Calculated properties

TiNbN2 (P4/mmm), +1.6% (001) biaxial strain, out-of-plane dimension fixed | LDA (remark: doubtful) | strain-induced change in total energy 12.44 meV atom⁻¹
C42F28 (P-1) | r2SCAN+rVV10 | theoretical minimum vertical band gap 1.457 eV
NbW3Se6Te2 (P3m1) | OFR2 | electronic DOS in a window of about ±0.4 eV centered on the Fermi energy 0.268 states/eV per atom
HfCoNi4 (F-43m) | PBEsol | crystal density 10.94 g cm⁻³ | average nearest-neighbor distance 2.452 angstrom | a 6.594 angstrom | average nearest-neighbor distance at the 16-coordinate Co site 2.762 angstrom
InNaO (Pmmm), at 2.5 GPa | PBEsol | volume 15.8 Å^3/atom
Sc4CoCu3 (P4/mmm) | LDA (remark: doubtful) | largest on-site spin moment 0.000 μB
Ag2ZnSiS2Te2 (C2) | r²SCAN | average nearest-neighbor distance at the 4-coordinate Ag site 2.680 angstrom
SnHfMoS6 (P3m1) | rVV10 | formation energy from the elements -0.90 eV per atom
SrMoSe4 (I4_1/amd) | LAK | hole effective mass (harmonic mean over directions) 1.619 mₑ
In2AlP2As (P3m1), +1.6% (0001) biaxial strain | PET-OMAD-S (machine-learned potential) | strain-induced change in total energy 5.095 meV atom⁻¹ | avg. in-plane stress (+ = tension) 2.038 GPa
TlSe-type InGaSe2 (I4/mcm), +3.6% biaxial strain in the (001) plane, other dimensions held | r²SCAN | strain-induced change in total energy 12.14 meV atom⁻¹ | avg. in-plane stress (+ = tension) 1.897 GPa
CdHgSSe (Ima2), +1% (001) biaxial strain | vdW-DF-cx | theoretical bandgap 0.00 eV
KFeO6Cl (P312), at 5 GPa | PBEsol+SOC | magnetization M 0.22 μ_B/atom
EuGe2-type BaSi2, +1.6% [11-20] uniaxial strain, lateral dimensions fixed | AM05 | electronic DOS in a window of about ±0.2 eV centered on the Fermi energy 0.338 states/eV per atom | average Fermi velocity 5.646 10⁵ m/s
Zr2CoNi (Amm2) | vdW-DF3-opt1 | electronic DOS in a window of about ±0.2 eV centered on the Fermi energy 0.844 states/eV per atom | average Fermi velocity 3.033 10⁵ m/s
NaLiMnS2 (Cm) | B3PW91 | theoretical bandgap 3.90 eV
CsMg2Cd2As3 (Pmmm) | rSCAN | theoretical bandgap 1.02 eV
Y2Se3 (P-3m1), +0.75% shear strain between [1-100] and [0001] | PBEsol | onset energy of strong light absorption (abs. coeff. 10/μm) 2.143 eV | reflectance R at λ = 589 nm 33.93 % | real refractive index (589 nm) 3.736 | extinction coefficient κ (λ = 589 nm) 0.436 | real refractive index (193 nm) 1.578 | extinction coefficient κ (λ = 193 nm) 2.209
CsNbO3 (P4mm) | SCAN+rVV10 (remark: doubtful) | CBM effective mass 0.52 mₑ
CoPtPd2 (I-4m2) | r²SCAN | magnetization M 0.75 μ_B/atom
C4H8N2OS (P2_1/c), at 4 GPa | sX-LDA | theoretical minimum vertical band gap 3.539 eV
HgF2 (P4_2/mnm) | HSE06 | theoretical minimum vertical band gap 2.077 eV | hole effective mass (harmonic mean over directions) 1.473 mₑ
Cr3BP (Cmcm) | PBEsol | formation energy from the elements -0.27 eV per atom
Li2InGa4 (C2/m) | PBEsol | crystal density 5.402 g cm⁻³ | average nearest-neighbor distance 2.616 angstrom | a 9.708 angstrom | cell length b 5.642 angstrom | unit-cell parameter c 5.444 angstrom | β angle of the conventional unit cell 122.8 deg